First-principles data

We ran OFR2 on Ge2Si2C(100) (space group Imm2, orthorhombic) (7.1 Å thick layer) (remark: doubtful: the cells may differ in a second way, such as a distortion that only some of them made, so their differences needn't come from the stated change) and found that its work function is 4.38 eV.